Computed values

CHCC* dissociation to CCC* + H* on the NiSi(111) surface exposing both Ni and Si
functional: harmonic transition-state theory on r2SCAN+rVV10//rev-vdW-DF2
remark: the same calculation in rev-vdW-DF2 missed its lab check on barriers
log10 of the forward rate constant in s⁻¹ at 200 °C: -4.4
log10 of the forward rate constant in s⁻¹ at 300 °C: -1.3
log10 of the forward rate constant in s⁻¹ at 400 °C: 1.0
log10 of the site-normalized backward rate constant in s⁻¹ at unit coverages, 300 °C: 3.2

the reaction CH3CH2CH* → CH3CH2C* + H* on Rh(111)
functional: harmonic transition-state theory on r2SCAN+rVV10//rev-vdW-DF2
remark: the same calculation in rev-vdW-DF2 missed its lab check on barriers; the slab's lower magnetic state isn't used
log10 of the forward rate constant in s⁻¹ at 200 °C: 13.0
log10 of the forward rate constant in s⁻¹ at 300 °C: 13.1
log10 of the forward rate constant in s⁻¹ at 400 °C: 13.1
log10 of the site-normalized backward rate constant in s⁻¹ at unit coverages, 300 °C: 5.4

reaction Mo(C2H5)Cp2Cl* → Mo(C2H4)Cp2Cl* + H* on Mo(110)
functional: harmonic transition-state theory on rev-vdW-DF2
remark: this method missed its lab check on barriers; the barrier may be far too high, as the path may not begin at the reactant's lowest pose; only an estimate, as no saddle converged
log10 of the forward rate constant in s⁻¹ at 200 °C: 9.5
log10 of the forward rate constant in s⁻¹ at 300 °C: 10.1
log10 of the forward rate constant in s⁻¹ at 400 °C: 10.6

H-transfer step from adsorbed CH3NH to the Cu(111) surface, CH3NH* → CH3N* + H*
functional: harmonic transition-state theory on r2SCAN+rVV10//rev-vdW-DF2
remark: the same calculation in rev-vdW-DF2 missed its lab check on barriers
log10 of the forward rate constant in s⁻¹ at 200 °C: 1.6
log10 of the forward rate constant in s⁻¹ at 300 °C: 3.6
log10 of the forward rate constant in s⁻¹ at 400 °C: 5.1
log10 of the site-normalized backward rate constant in s⁻¹ at unit coverages, 300 °C: 4.6

reaction Ru(EtCp)(dmpd)* → Ru(CH3C(CH)CHC(CH2)CH3)(EtCp)* + H* on Ru(0001), dmpd: 2,4-dimethylpentadienyl
functional: harmonic transition-state theory on optB88-vdW//rev-vdW-DF2
remark: the same calculation in rev-vdW-DF2 missed its lab check on barriers; an adsorbed state has a lower form, perhaps behind a barrier
log10 of the forward rate constant in s⁻¹ at 200 °C: 9.0
log10 of the forward rate constant in s⁻¹ at 300 °C: 9.7
log10 of the forward rate constant in s⁻¹ at 400 °C: 10.2

reaction Ti(cyclo[CCHCHCHCH])Cl3* → TiCl3* + cyclo[CCHCHCHCH]* on Al-terminated γ-TiAl(110)
functional: harmonic transition-state theory on RPBE//rev-vdW-DF2
log10 of the forward rate constant in s⁻¹ at 200 °C: 8.1
log10 of the forward rate constant in s⁻¹ at 300 °C: 9.0
log10 of the forward rate constant in s⁻¹ at 400 °C: 9.6

the reaction Ir(PF3)3* → Ir(PF3)2* + PF3* on Ir(111)
functional: harmonic transition-state theory on optB88-vdW//rev-vdW-DF2
remark: the same calculation in rev-vdW-DF2 missed its lab check on barriers; no saddle, as the path falls straight to the products
log10 of the forward rate constant in s⁻¹ at 200 °C: 11.1
log10 of the forward rate constant in s⁻¹ at 300 °C: 11.3
log10 of the forward rate constant in s⁻¹ at 400 °C: 11.4
log10 of the site-normalized backward rate constant in s⁻¹ at unit coverages, 300 °C: 8.8

the reaction Mo(CH3C(CH2)(CH3)N)((CH3)3CN)(N(CH3)2)2* → Mo((CH3)3CN)(N(CH3)2)2* + CH3C(CH2)(CH3)N* on Si-terminated hexagonal MoSi2(10-11)
functional: harmonic transition-state theory on r2SCAN+rVV10//rev-vdW-DF2
remark: the same calculation in rev-vdW-DF2 missed its lab check on barriers; the saddle has no imaginary mode on a rigid slab; the barrier may be too low, as DFT didn't follow the whole path
log10 of the forward rate constant in s⁻¹ at 200 °C: 2.0
log10 of the forward rate constant in s⁻¹ at 300 °C: 4.1
log10 of the forward rate constant in s⁻¹ at 400 °C: 5.7
log10 of the site-normalized backward rate constant in s⁻¹ at unit coverages, 300 °C: -3.1

reaction CH3C* → CH2C* + H* on Ru/Si-terminated CsCl-type RuSi(110)
functional: harmonic transition-state theory on RPBE//rev-vdW-DF2
log10 of the forward rate constant in s⁻¹ at 200 °C: 7.2
log10 of the forward rate constant in s⁻¹ at 300 °C: 8.2
log10 of the forward rate constant in s⁻¹ at 400 °C: 8.8
log10 of the site-normalized backward rate constant in s⁻¹ at unit coverages, 300 °C: 9.1

CH2NH(ads) → CHNH(ads) + H(ads) on Si-terminated NiSi2(111)
functional: harmonic transition-state theory on r2SCAN+rVV10//rev-vdW-DF2
remark: the same calculation in rev-vdW-DF2 missed its lab check on barriers
log10 of the forward rate constant in s⁻¹ at 200 °C: 3.5
log10 of the forward rate constant in s⁻¹ at 300 °C: 5.1
log10 of the forward rate constant in s⁻¹ at 400 °C: 6.2
log10 of the site-normalized backward rate constant in s⁻¹ at unit coverages, 300 °C: 7.4
log10 of the probability of reaction per surface impingement from the gas at 300 °C: -0.1

AlClF2* dissociation to AlClF* + F* on the NiAl(110) surface exposing both Al and Ni
functional: harmonic transition-state theory on r2SCAN+rVV10//rev-vdW-DF2
remark: the same calculation in rev-vdW-DF2 missed its lab check on barriers
log10 of the forward rate constant in s⁻¹ at 200 °C: 3.6
log10 of the forward rate constant in s⁻¹ at 300 °C: 5.3
log10 of the forward rate constant in s⁻¹ at 400 °C: 6.5
log10 of the site-normalized backward rate constant in s⁻¹ at unit coverages, 300 °C: 11.1
log10 of the probability of reaction per surface impingement from the gas at 300 °C: 0.0

reaction Ir(C2H4)2(Cp)* + H* → Ir(C2H4)2* + CpH* on Si-terminated IrSi(011) (axes b < a < c)
functional: harmonic transition-state theory on optB88-vdW//rev-vdW-DF2
remark: the same calculation in rev-vdW-DF2 missed its lab check on barriers; an adsorbed state has a lower form, perhaps behind a barrier; the path may rise further; only an estimate, as no saddle converged
200 °C forward rate constant per site at unit coverages, log10(k/s⁻¹): 2.6
300 °C forward rate constant per site at unit coverages, log10(k/s⁻¹): 4.6
400 °C forward rate constant per site at unit coverages, log10(k/s⁻¹): 6.0

SiClI2(ads) → SiI2(ads) + Cl(ads) on Si-terminated NbSi2(10-12)
functional: harmonic transition-state theory on rev-vdW-DF2
remark: this method missed its lab check on barriers
log10 of the forward rate constant in s⁻¹ at 200 °C: 9.0
log10 of the forward rate constant in s⁻¹ at 300 °C: 9.7
log10 of the forward rate constant in s⁻¹ at 400 °C: 10.1

HCO* ⟶ CO* + H* at the Ni-terminated (100) facet of δ-phase Ni2Si (lattice constants b < a < c)
functional: harmonic transition-state theory on r2SCAN+rVV10//rev-vdW-DF2
remark: the same calculation in rev-vdW-DF2 missed its lab check on barriers
log10 of the forward rate constant in s⁻¹ at 200 °C: 3.3
log10 of the forward rate constant in s⁻¹ at 300 °C: 5.1
log10 of the forward rate constant in s⁻¹ at 400 °C: 6.4
log10 of the site-normalized backward rate constant in s⁻¹ at unit coverages, 300 °C: -3.8

the reaction HN(CH3)2* → CH3NHCH2* + H* on Co(0001)
functional: harmonic transition-state theory on rev-vdW-DF2
remark: this method missed its lab check on barriers
log10 of the forward rate constant in s⁻¹ at 200 °C: 5.0
log10 of the forward rate constant in s⁻¹ at 300 °C: 6.3
log10 of the forward rate constant in s⁻¹ at 400 °C: 7.3
log10 of the site-normalized backward rate constant in s⁻¹ at unit coverages, 300 °C: 4.9
log10 of the probability of reaction per surface impingement from the gas at 300 °C: -1.6

(CH3)3CNH2(ads) → (CH3)3CNH(ads) + H(ads) on Si-terminated TaSi2(10-12)
functional: harmonic transition-state theory on RPBE//rev-vdW-DF2
log10 of the forward rate constant in s⁻¹ at 200 °C: 2.2
log10 of the forward rate constant in s⁻¹ at 300 °C: 4.1
log10 of the forward rate constant in s⁻¹ at 400 °C: 5.4
log10 of the site-normalized backward rate constant in s⁻¹ at unit coverages, 300 °C: 0.9
log10 of the probability of reaction per surface impingement from the gas at 300 °C: -10.6

AlCl4(ads) → AlCl3(ads) + Cl(ads) on Al-terminated Al3Ta(110)
functional: harmonic transition-state theory on RPBE//rev-vdW-DF2
log10 of the forward rate constant in s⁻¹ at 200 °C: 12.2
log10 of the forward rate constant in s⁻¹ at 300 °C: 12.2
log10 of the forward rate constant in s⁻¹ at 400 °C: 12.3
log10 of the site-normalized backward rate constant in s⁻¹ at unit coverages, 300 °C: 8.6

the reaction AlCl3F* → AlCl2F* + Cl* on Al-terminated Al3Ti(110)
functional: harmonic transition-state theory on rev-vdW-DF2
remark: this method missed its lab check on barriers
log10 of the forward rate constant in s⁻¹ at 200 °C: 12.3
log10 of the forward rate constant in s⁻¹ at 300 °C: 12.3
log10 of the forward rate constant in s⁻¹ at 400 °C: 12.3
log10 of the site-normalized backward rate constant in s⁻¹ at unit coverages, 300 °C: 9.5

reaction Al(EtCp)Cl2* → AlCl2* + (EtCp)* on Al/Ir-terminated IrAl(110)
functional: harmonic transition-state theory on RPBE//rev-vdW-DF2
log10 of the forward rate constant in s⁻¹ at 200 °C: 7.8
log10 of the forward rate constant in s⁻¹ at 300 °C: 8.9
log10 of the forward rate constant in s⁻¹ at 400 °C: 9.7
log10 of the site-normalized backward rate constant in s⁻¹ at unit coverages, 300 °C: 4.9
log10 of the probability of reaction per surface impingement from the gas at 300 °C: -1.1

Co(CH2CHCH2)* dissociation to Co(CH2CHCH)* + H* on the CoAl(110) surface exposing both Al and Co
functional: harmonic transition-state theory on optB88-vdW//rev-vdW-DF2
remark: the same calculation in rev-vdW-DF2 missed its lab check on barriers; the program warned about an electronic state
log10 of the forward rate constant in s⁻¹ at 200 °C: 7.8
log10 of the forward rate constant in s⁻¹ at 300 °C: 8.7
log10 of the forward rate constant in s⁻¹ at 400 °C: 9.2

MoCl4* + H* → MoCl3* + HCl* on the Mo/N-terminated β-Mo2N(001) surface
functional: harmonic transition-state theory on RPBE//rev-vdW-DF2
remark: only an estimate, as no saddle converged
200 °C forward rate constant per site at unit coverages, log10(k/s⁻¹): -14.0
300 °C forward rate constant per site at unit coverages, log10(k/s⁻¹): -9.0
400 °C forward rate constant per site at unit coverages, log10(k/s⁻¹): -5.5
log10 of the site-normalized backward rate constant in s⁻¹ at unit coverages, 300 °C: 7.2

the reaction cyclo[CCHCHCHCH]* → cyclo[CCCHCHCH]* + H* on Al/Sc-terminated Al3Sc(111)
functional: harmonic transition-state theory on rev-vdW-DF2
remark: this method missed its lab check on barriers
log10 of the forward rate constant in s⁻¹ at 200 °C: 0.8
log10 of the forward rate constant in s⁻¹ at 300 °C: 3.0
log10 of the forward rate constant in s⁻¹ at 400 °C: 4.5
log10 of the site-normalized backward rate constant in s⁻¹ at unit coverages, 300 °C: 1.3

CH3NH(ads) → CH3N(ads) + H(ads) on Si-terminated tetragonal WSi2(112)
functional: harmonic transition-state theory on r2SCAN+rVV10//rev-vdW-DF2
remark: the same calculation in rev-vdW-DF2 missed its lab check on barriers; the surface itself rearranges
log10 of the forward rate constant in s⁻¹ at 200 °C: -3.8
log10 of the forward rate constant in s⁻¹ at 300 °C: -1.0
log10 of the forward rate constant in s⁻¹ at 400 °C: 0.9
log10 of the site-normalized backward rate constant in s⁻¹ at unit coverages, 300 °C: -1.4

surface reaction CO(a) → C(a) + O(a) on the Pt(111) facet
functional: harmonic transition-state theory on optB88-vdW//rev-vdW-DF2
remark: the same calculation in rev-vdW-DF2 missed its lab check on barriers
log10 of the forward rate constant in s⁻¹ at 200 °C: -25.8
log10 of the forward rate constant in s⁻¹ at 300 °C: -19.1
log10 of the forward rate constant in s⁻¹ at 400 °C: -14.5
log10 of the site-normalized backward rate constant in s⁻¹ at unit coverages, 300 °C: -2.5
log10 of the probability of reaction per surface impingement from the gas at 300 °C: -19.8

reaction Ti(N(CH3)2)2(NH2)Cl2* → Ti(N(CH3)2)2(HCl)(NH)Cl* on N/Ti-terminated TiN(100)
functional: harmonic transition-state theory on optB88-vdW//rev-vdW-DF2
remark: the same calculation in rev-vdW-DF2 missed its lab check on barriers; only an estimate, as no saddle converged
log10 of the forward rate constant in s⁻¹ at 200 °C: -0.7
log10 of the forward rate constant in s⁻¹ at 300 °C: 1.9
log10 of the forward rate constant in s⁻¹ at 400 °C: 3.7
common logarithm of the rate constant of the back reaction in s⁻¹ at 300 °C: 12.4

the reaction Co(iPr-amd)* → Co* + iPr-amd* on Co/Si-terminated CoSi2(110), iPr-amd: N,N'-diisopropylacetamidinate
functional: harmonic transition-state theory on RPBE//rev-vdW-DF2
log10 of the forward rate constant in s⁻¹ at 200 °C: 6.6
log10 of the forward rate constant in s⁻¹ at 300 °C: 7.5
log10 of the forward rate constant in s⁻¹ at 400 °C: 8.2
log10 of the site-normalized backward rate constant in s⁻¹ at unit coverages, 300 °C: 4.1

reaction Ru(Me-amd)(CO)* → Ru(CO)* + Me-amd* on Al-terminated RuAl(100), Me-amd: N,N'-dimethylacetamidinate
functional: harmonic transition-state theory on optB88-vdW//rev-vdW-DF2
remark: the same calculation in rev-vdW-DF2 missed its lab check on barriers
log10 of the forward rate constant in s⁻¹ at 200 °C: 5.6
log10 of the forward rate constant in s⁻¹ at 300 °C: 7.0
log10 of the forward rate constant in s⁻¹ at 400 °C: 7.9

splitting of adsorbed (CH3)3CNH2 into adsorbed (CH3)3CNH and one hydrogen adatom on the nitrogen-terminated (10-11) plane of epsilon-phase TaN
functional: harmonic transition-state theory on rev-vdW-DF2
remark: this method missed its lab check on barriers
log10 of the forward rate constant in s⁻¹ at 200 °C: 6.1
log10 of the forward rate constant in s⁻¹ at 300 °C: 7.3
log10 of the forward rate constant in s⁻¹ at 400 °C: 8.2
log10 of the site-normalized backward rate constant in s⁻¹ at unit coverages, 300 °C: -3.1
log10 of the probability of reaction per surface impingement from the gas at 300 °C: 0.0

surface reaction CH2CCH_ads → CH2C_ads + CH_ads at the Al/Rh-terminated (110) surface of RhAl
functional: harmonic transition-state theory on optB88-vdW//rev-vdW-DF2
remark: the same calculation in rev-vdW-DF2 missed its lab check on barriers
log10 of the forward rate constant in s⁻¹ at 200 °C: -4.9
log10 of the forward rate constant in s⁻¹ at 300 °C: -1.7
log10 of the forward rate constant in s⁻¹ at 400 °C: 0.5
log10 of the site-normalized backward rate constant in s⁻¹ at unit coverages, 300 °C: 6.5

SiHN(CH3)2(ads) → N(CH3)2(ads) + SiH(ads) on Mo5Si3(110) with Si termination
functional: harmonic transition-state theory on optB88-vdW//rev-vdW-DF2
remark: the same calculation in rev-vdW-DF2 missed its lab check on barriers
log10 of the forward rate constant in s⁻¹ at 200 °C: 1.8
log10 of the forward rate constant in s⁻¹ at 300 °C: 3.6
log10 of the forward rate constant in s⁻¹ at 400 °C: 4.9
log10 of the site-normalized backward rate constant in s⁻¹ at unit coverages, 300 °C: 1.6

surface decomposition of SiH3Br* to SiH2Br* + H* on the Si termination of TiSi2(111) in the C54 phase
functional: harmonic transition-state theory on optB88-vdW//rev-vdW-DF2
remark: the same calculation in rev-vdW-DF2 missed its lab check on barriers; a pose with a barely broken bond is lower; the saddle is mainly another motion than the bond's breaking
log10 of the forward rate constant in s⁻¹ at 200 °C: 8.9
log10 of the forward rate constant in s⁻¹ at 300 °C: 9.2
log10 of the forward rate constant in s⁻¹ at 400 °C: 9.4